Simulation summary

According to PBEsol, LaZnGa2AlP4O (space group P3m1) has a calculated band gap E_g of 0.86 eV.
According to r2SCAN+rVV10, TlIn4S5Br (space group Pmn2_1) has a pressure coefficient of the mean refractive index of 25.49 10⁻³ per GPa, a maximum stress-optic coefficient of 15.79 per TPa, a maximum acousto-optical figure of merit n⁶p²/(ρv³) for longitudinal sound waves of 77.73 10⁻¹⁵ s³/kg and a maximum n⁷p²/(ρv) for Brillouin scattering of 1162 10⁻⁹ m² s/kg.
According to r2SCAN+rVV10, NaSbTeO6 (space group P312) has a volume per atom of 13.1 Å³/atom.
At the r2SCAN level, lithium nickel palladium antimonide (LiNiPdSb) (space group P4/nmm) shows a net magnetic moment μ of 0.00 μB/atom.
At the DD-RSH-CAM with spin-orbit coupling level, Sr3LaP3 (space group R3c) shows a calculated smallest vertical gap relative to the band gap E_g, both from DD-RSH-CAM of 0.31 eV.
At the PBEsol level, the Nb-Al compound NbAl5 (space group R32) shows a net magnetic moment μ of 0.00 μB/atom.
At the r2SCAN+U level, holmium copper oxide (HoCuO3) (space group Pbcm) (remark: 4f levels left out) shows a calculated Kane energy parameter of the lowest vertical band-to-band transition of 0.00 eV, a calculated absorption onset relative to the band gap of 0.35 eV, an optical birefringence at 589 nm of 0.378 and a refractive index n (λ = 589 nm) of 3.03.
At the r2SCAN level, the (100) face of copper gold vanadium selenide (Cu2AuVSe4) (space group P-42c) shows a γ_surf of 0.42 J m-2.
At the r2SCAN level, iron beryllium silicide (FeBe4Si) (space group F-43m) shows a calculated direct band gap of 0.97 eV.
According to HSE06, ordered Sn0.5Si0.5O2 (space group Cmcm) has a calculated direct band gap of 3.93 eV.
Experiment gives Li2BeSiO4 (liberite, Pc) a density of 2.688 g/cm³. At the r2SCAN level, γ-lithium beryllium silicate shows a ρ of 2.65 g/cm³, an energy relative to competing phases of 7 meV/atom and a cohesive energy of the solid of 5.70 eV atom⁻¹.
According to r2SCANh, sodium gold gallium sulfide (NaAuGa2S4) (space group Cm) has a high-frequency dielectric constant ε_∞ of 4.72, a lowest zone-center optical phonon frequency of 59 1/cm and an ω_max(Γ) with LO–TO splitting of 412 1/cm.
According to HSE06, magnesium beryllium oxide (MgBe2O3) (space group R3m) has a net magnetic moment μ of 0.00 μB/atom.
According to r2SCAN with the coupling to phonons, HoRh4B4 (space group P42/nmc) has a Sommerfeld constant γ from r2SCAN of 22.35 mJ/(mol K²).
According to r2SCAN, barium iridium antimonide (Ba6IrSb) (space group R3) (remark: the magnetic order is undecided) has a net magnetic moment μ of 0.21 μB/atom.
At the r2SCAN level, the (221) surface of Mg5Ag2Sb4 (space group P-42m) shows a γ_surf of 0.47 J m-2.